First-principles data

Compound & Functional & q at E$_F$ = E$_{VBM}$ + E$_g$/2 [e] & Largest stable q (signed) [e] & Lowest thermodynamically stable charge state [e] \\
\hline
Si on W's site in free-standing monolayer 2H-WSe2 & dielectric-dependent range-separated hybrid r2SCAN & 0.00 & 1 & -2 \\